First-principles data

r²SCAN run on amorphous InGaZnO4 (cooled at 270 K/ps), Ga atom (bonded to 4 O; 3.95 Å from the defect) at an O vacancy (charge +2; the missing O was bonded to 1 In, 2 Ga and 1 Zn; nearest metals Ga at 2.1 Å, In at 2.2 Å, Ga at 2.3 Å, Zn at 2.4 Å and Ga at 3.6 Å) (remark: such values missed their lab check; a learned potential made the glass) finished: quadrupole coupling C_Q of ⁷¹Ga = -10.0 MHz, field-gradient asymmetry η = 0.80